Simulation summary

According to ωB97M-V/SMD//B3LYP-D4, hydrolytic Ge–O scission in aqueous acid (H3O⁺) of the GeF3-OSiH3 cluster representing the oxide of SiGe (1 M etchant, 3 more waters treated explicitly, associative channel) (remark: this method missed its lab check; no saddle was found, so a constrained structure stands in for it) has a ΔE_elec of TS1 (Ge–O formation, H transfer) vs. separated reactants of -17.7 kJ/mol.